Formula, Symmetry, Case, Method, Remark, Result
titanium, P63/mmc, interstitial Cr atom, r2SCAN, not checked against measurements, solution energy (against bulk Cr) 2.35 eV
interstitially incorporated Ni in amorphous TiO2, -, "+2 charge state, Fermi level at the middle of the gap, averaged over supercells using the most stable site in each", r²SCAN+rVV10 on r²SCAN geometries, not checked against measurements; a learned potential made the glass, solution energy (against bulk Ni) -1.80 eV; solution energy (against a free Ni atom) -6.65 eV
TiC, Fm-3m, Ir on Ti's site, RPBE on r²SCAN geometries, not checked against measurements, solution energy (against bulk Ir and bulk Ti) 3.53 eV
IrAl, Pm-3m, Rh at the Al position, optB86b-vdW on r²SCAN geometries, not checked against measurements; may not be converged with the cell's size, solution energy (against bulk Rh and bulk Al) 2.54 eV